Formula, Space group, Theory, Elastic constant C33 [GPa], Elastic constant C44 [GPa], Poisson's ratio (Hill average), Longitudinal speed of sound in a polycrystal [km/s], Transverse speed of sound in a polycrystal [km/s], Elastic Debye temperature [K]
rhombohedral TiOs, R3̄m, PBEsol, 439.6, 155.5, 0.276, 5.780, 3.217, 439.1